First-principles data

| compound | symmetry | theory | O 2p orbital occupancy per atom | DOS-weighted average of E − E_VBM over occupied O 2p states [eV] |
|---|---|---|---|---|
| ZnNiP4O12 | C2/c | r2SCAN+U | 5.1 | -3.26 |